Computed values

- CH₂OH on (CH₃)₃CN/Mo(110) at a precoverage of 2.9 (CH₃)₃CN/nm², cell cross-section 1.75 nm^2: r²SCAN+rVV10//rev-vdW-DF2 (remark: the same calculation in rev-vdW-DF2 missed its lab check on clean surfaces; the clean surface's cell may differ in width) change in adsorption energy relative to the clean surface (positive = weaker binding) 0.26 eV